Relaxed structures from a DFT study of the reaction Al(N(CH3)2)3* → Al(N(CH3)2)2* + N(CH3)2* on Al/Sc-terminated Al3Sc(111) precovered with 2.5 (Cp) per nm²

They can include metastable forms and reference structures, such as a clean host or a free molecule. Learned potentials proposed many of the starting structures, and made any amorphous part.

A slab (Al84C25H25Sc28), relaxed in rev-vdW-DF2 with the first 56 atoms held:
162
Lattice="15.3199 0 0 -7.66 13.2674 0 0 0 27.5" pbc="T T F"
Sc 0 0 6
Al 7.66 0 6
Al 2.736 0.948 6
Al 10.396 0.948 6
Sc 5.471 1.895 6
Al 13.131 1.895 6
Al 0.547 2.843 6
Al 8.207 2.843 6
Al 3.283 3.791 6
Sc 10.943 3.791 6
Al -1.641 4.738 6
Al 6.019 4.738 6
Sc 1.094 5.686 6
Al 8.754 5.686 6
Al -3.83 6.634 6
Al 3.83 6.634 6
Al -1.094 7.581 6
Sc 6.566 7.581 6
Al 1.641 8.529 6
Al 9.301 8.529 6
Sc -3.283 9.477 6
Al 4.377 9.477 6
Al -0.547 10.424 6
Al 7.113 10.424 6
Al -5.471 11.372 6
Sc 2.189 11.372 6
Al -2.736 12.32 6
Al 4.924 12.32 6
Al 6.019 0.316 8.364
Al 13.678 0.316 8.364
Al 1.094 1.264 8.364
Sc 8.754 1.264 8.364
Al 3.83 2.211 8.364
Al 11.49 2.211 8.364
Sc -1.094 3.159 8.364
Al 6.566 3.159 8.364
Al 1.641 4.107 8.364
Al 9.301 4.107 8.364
Sc 4.377 5.054 8.364
Al 12.037 5.054 8.364
Al -0.547 6.002 8.364
Al 7.113 6.002 8.364
Al 2.189 6.95 8.364
Sc 9.848 6.95 8.364
Al -2.736 7.897 8.364
Al 4.924 7.897 8.364
Sc 0 8.845 8.364
Al 7.66 8.845 8.364
Al -4.924 9.793 8.364
Al 2.736 9.793 8.364
Al -2.189 10.74 8.364
Sc 5.471 10.74 8.364
Al 0.547 11.688 8.364
Al 8.207 11.688 8.364
Sc -4.377 12.636 8.364
Al 3.283 12.636 8.364
Sc 12.045 0.635 10.707
Sc 2.19 2.523 10.72
Sc 7.659 4.429 10.691
Sc -2.194 6.325 10.729
Al -4.409 8.199 10.748
Sc 3.281 8.212 10.708
Sc 8.753 10.12 10.729
Sc -1.09 12.008 10.727
Al 4.387 0.642 10.83
Al -0.558 1.625 10.756
Al 7.097 1.601 10.793
Al 9.861 2.554 10.803
Al 4.931 3.462 10.793
Al 12.577 3.481 10.819
Al 0.026 4.437 10.796
Al 2.72 5.376 10.789
Al 10.403 5.363 10.812
Al 5.495 6.34 10.79
Al 0.546 7.259 10.822
Al 8.201 7.28 10.815
Al -1.594 9.155 10.757
Al 6.021 9.16 10.826
Al 1.104 10.132 10.809
Al -3.845 11.097 10.757
Al 3.814 11.068 10.813
Al 6.536 11.973 10.759
Al -5.984 12.944 10.756
Al 1.653 12.953 10.81
Sc 0 -0.001 13.044
Al 7.679 0.107 13.031
Al 3.324 3.854 13.029
Al -1.55 4.689 13.033
Al 3.884 6.588 13.032
Sc -3.293 9.491 13.041
Al 2.675 0.873 13.141
Al 10.354 1.019 13.055
Al 13.209 1.879 13.144
Al 8.244 2.837 13.1
Al 5.977 4.761 13.051
Al 8.794 5.729 13.068
Al -3.873 6.735 13.126
Al 9.369 8.528 13.145
Al 1.581 8.586 13.06
Al 4.376 9.552 13.088
Al -0.605 10.367 13.15
Al 7.075 10.511 13.145
Al 0.516 2.799 13.181
Al -1.119 7.651 13.17
Al -2.799 12.266 13.159
Al 4.975 12.317 13.171
Al -5.473 11.381 13.303
Sc 5.433 1.893 13.619
Sc 11.007 3.837 13.633
Sc 1.12 5.72 13.626
Sc 6.577 7.612 13.623
Sc 2.145 11.429 13.624
C 12.086 4.834 15.708
H -2.479 5.617 15.68
C 0.81 11.806 15.75
H 9.394 0.57 15.752
C 5.244 0.67 15.845
H 3.093 1.291 15.849
C 4.144 1.571 15.792
C 4.662 2.892 15.815
H 13.271 2.925 15.81
C 12.309 3.431 15.788
C 10.691 5.062 15.832
C 2.42 5.766 15.798
H 3.504 5.763 15.838
C 1.609 6.928 15.802
C 7.672 8.246 15.825
C 6.393 8.864 15.823
H -0.257 12.015 15.758
C 1.862 12.76 15.76
C 6.435 1.439 15.902
C 6.078 2.812 15.874
C 11.052 2.799 15.949
H 4.076 3.801 15.882
C 1.567 4.632 15.861
C 0.23 5.101 15.92
H 10.234 6.045 15.892
C 0.25 6.518 15.879
C 6.082 6.589 15.889
C 7.475 6.838 15.866
C 5.409 7.838 15.853
H 1.979 7.947 15.852
H 4.335 7.976 15.933
H 8.627 8.765 15.892
H 6.202 9.934 15.879
C 1.391 10.518 15.877
C 3.092 12.064 15.881
H -2.492 12.856 15.937
H 7.439 1.054 16.035
H 1.87 3.592 15.95
H 6.761 3.651 15.971
C 10.048 3.804 15.974
H 5.618 5.613 15.997
H 8.247 6.082 15.964
H -0.61 7.177 15.985
H 0.826 9.597 15.979
C 2.799 10.675 15.953
H 4.077 12.514 15.982
H 10.909 1.737 16.115
H -0.642 4.473 16.06
H 3.528 9.889 16.122
H 8.988 3.64 16.15
